## AlGaPbBr6 (R3)
HSE06+D3(BJ) results
remark: doubtful: it includes the strain energy of another functional's geometry
enthalpy of mixing ΔH_mix from the R3 end members Ga₂PbBr₆ and Al₂PbBr₆: -14.68 meV atom⁻¹